Computed values

compound  space group  case  method  result
rhombohedral YOF  R-3m  -  r2SCAN  wavenumber ν̃ of the most intense IR line 413 cm⁻¹; maximum IR mode intensity 629 km/mol; total infrared absorption intensity 1691 km/mol; maximum polar-mode LO frequency ωLO 601 cm⁻¹
Ba₃SiS₅  Pnma  CB electrons  r2SCAN+SOC  thermoelectric power at 600 K and a carrier density of 1e+18 cm⁻³ -664 μV/K; thermoelectric power at 600 K and a carrier density of 1e+19 cm⁻³ -467 μV/K; thermoelectric power at 600 K and a carrier density of 1e+20 cm⁻³ -277 μV/K; thermoelectric power at 600 K and a carrier density of 1e+21 cm⁻³ -110 μV/K
La₄N₂S₃  C2/m  -  r2SCAN and r2SCAN+rVV10  electronic part of the relative permittivity (εel) 5.96; ionic permittivity 11.7; refractive index n 2.44; birefringence δ 0.057; optical reflectivity at photon energies below Eg 0.175; electronic dipole polarizability 33.3 Å³ per formula unit
rock-salt PbTe  Fm-3m  Te 3d core-level photoemission, reference: NiTe2, in space group 164  r2SCAN  core-level-to-VBM binding energy difference 571.83 eV; XPS binding energy shift -0.79 eV; initial-state component of the XPS chemical shift -1.29 eV; final-state contribution to the core-level shift 0.50 eV